Simulation summary

crystal & case & method & remark & stable charge from the valence band maximum to the conduction band minimum of Si0.5Ge0.5 [e] \\
\hline
Si dangling bond (backed by three O) with Al in place of the Si near the interface of SiO2 on Si0.5Ge0.5(001) strained to Si & at a depth of 3.2 Å in amorphous SiO2 from interface 2 & DFT-HSE06 & one site in one model; shallow levels aren't counted & 0.00 \\